PBEsol predicts that defective SrHfO3 in the perovskite structure with 1 O vacancy and 2 Hf-site In per 8 f.u. (minimum-energy configuration among those sampled, fully optimized, Pm symmetry, a ≤ b ≤ c in pseudocubic notation, monodomain, clamped-cell response at 0 K) (remark: the same calculation in r2SCAN+rVV10 missed its lab check) has an orientationally averaged static dielectric constant of 25.4, a static κ along the a axis of 28.1, a static permittivity εb of 24.0 and a static permittivity εc of 24.1.
LDA gives BaZrO3 (perovskite, 8 f.u.) with 1 Al-for-Zr and 1 Nb-for-Zr substitutions (most stable configuration found, fully relaxed (zero stress), space group P4/m, a ≤ b ≤ c in pseudocubic setting, single domain, clamped, 0 K) (remark: the same calculation in r2SCAN+rVV10 missed its lab check; its symmetry isn't settled) an orientationally averaged static dielectric constant of 71.7, a static κ along the a axis of 71.8, a static permittivity εb of 71.8 and a static permittivity εc of 71.6.
r2SCAN+rVV10 with PBEsol's Born charges and ε∞ predicts that rutile-structured TiO2 with Ti-site co-substitution of 1 Nd and 1 Ta per 16-f.u. supercell (single-domain Cm phase, lowest-energy configuration sampled, clamped at its stress-free lattice, 0 K, parent rutile axes ordered a ≤ b) (remark: this method missed its lab check; the rutile cell is partly reconstructed; the rutile cell can't hold a distortion that may lower it; the cell is polar, so this may be a frozen ferroelectric's response; undoped rutile TiO2 comes out much too soft) has an orientationally averaged static dielectric constant of 209, a static κ along the a axis of 208, a static permittivity εb of 208 and a static permittivity εc of 212.
HSE06 predicts that monoclinic Hf0.5Zr0.5O2, space group P21/c, doped with thulium (6.25% of cation sites) and containing 1.56% compensating oxygen vacancies (relaxed lattice parameters and positions (zero stress), one Hf15Zr15Tm2O63 SQS, no configurational averaging) has a mean strain-clamped static permittivity, electronic plus ionic of 17.8, a minimum principal value of the static relative permittivity tensor at fixed strain of 15.4, a middle principal static relative permittivity at fixed strain of 18.2 and a highest principal static k value at fixed strain of 19.7.
HSE06 gives polar orthorhombic (Pca21) ZrO2 with Ho on 12.5% of the cation sites and compensating vacancies on 3.12% of the O sites (stress-free, one quasi-random Zr28Ho4O62 cell) (remark: a more distorted form of the stress-free polar phase is lower) a mean strain-clamped static permittivity, electronic plus ionic of 25.0, a static dielectric constant along the long a axis at fixed strain of 20.4, a constant-strain static dielectric constant, b-axis component of 25.2 and a static dielectric tensor component ε33 at fixed strain, with 3 along the polar axis c of 29.3.
r2SCAN+rVV10 predicts that polar orthorhombic (Pca21) ZrO2 with N on 3.12% of the anion sites and Cl on 3.12% of the anion sites (no external stress, supercell composition Zr32O60N2Cl2) has a mean strain-clamped static permittivity, electronic plus ionic of 25.8, a static dielectric constant along the long a axis at fixed strain of 22.3, a constant-strain static dielectric constant, b-axis component of 26.9 and a static dielectric tensor component ε33 at fixed strain, with 3 along the polar axis c of 28.2.
PBEsol gives tetragonal (P42/nmc) ZrO2 with La on 12.5% of the cation sites and W on 6.25% of the cation sites (stress-free, one quasi-random Zr26La4W2O64 cell) (remark: the same calculation in r2SCAN+rVV10 missed its lab check; the tetragonal cell is distorted, and is tetragonal only on average; the cell is held, and may deform if free; functionals disagree widely) a mean strain-clamped static permittivity, electronic plus ionic of 60.9, a minimum principal value of the static relative permittivity tensor at fixed strain of 27.0, a middle principal static relative permittivity at fixed strain of 54.0 and a highest principal static k value at fixed strain of 101.6.
PBEsol gives P42/nmc tetragonal ZrO2 containing 6.25% barium and 12.5% tantalum on the metal sites (relaxed lattice parameters and positions (zero stress), one Zr26Ta4Ba2O64 SQS, no configurational averaging) (remark: the same calculation in r2SCAN+rVV10 missed its lab check; the tetragonal cell is distorted, and is tetragonal only on average) a mean strain-clamped static permittivity, electronic plus ionic of 33.3, a minimum principal value of the static relative permittivity tensor at fixed strain of 31.4, a middle principal static relative permittivity at fixed strain of 32.7 and a highest principal static k value at fixed strain of 35.8.